First-principles data

[PBEsol] trigonal GaInAsSb (P3m1), Pb-for-Ga substitution (Pb(Ga)), on 1 of 9 sublattice sites: average DOS within approximately ±0.4 eV of the Fermi level = 0.186 states/eV per atom